{"compound": "H-decorated V_N near the interface between Al2O3 and GaN(0001)", "system": "N-face GaN(000-1)/Al2O3, interface no. 2, 6.2 Å on the GaN side", "method": "r²SCAN", "remark": "one site in one model; the passivant doesn't stay bonded at the defect; not checked against measurements", "ΔE_rxn for passivation at EF = (EC + EV)/2 of GaN (molecular H2 reservoir, negative = exothermic) [eV]": 0.33}